Calculated properties

Compound, Space group, System, Theory, Remark, Result
HfZrO4, Pc, "Si on Hf's site next to interstitial O, polar orthorhombic phase, Hf and Zr in alternate (001) planes, charge -1, spin 1/2, about C1 symmetry, nucleus: Zr with 8 O at 2.13 to 2.45 Å, 2.29 Å from the atom with the most spin", HSE06 hybrid DFT, this charge is never the stable one; the isotropic part lacks core polarization, axial hyperfine parameter b of ⁹¹Zr (defined by A∥ = a + 2b) 0.75 MHz
Cl substituting for Si at the coincidence interface of C54 TiSi2(001) with N-terminated TiN(111), -, "substituting on the most compressed Si site, one solute atom per 1.38 nm², matched at 7:19 surface cells, rotated by 4.2°, TiN strained by -3.1% and -3.6%, with a the shortest axis and c the longest", r2SCAN meta-GGA, "not checked against measurements; an idealized interface, with no sites tried inside the TiN; may depend strongly on the coverage; the solute relaxes over 1 Å off that site", energy change on moving the solute from a substitutional site in bulk TiSi2 to the segregation site -0.09 eV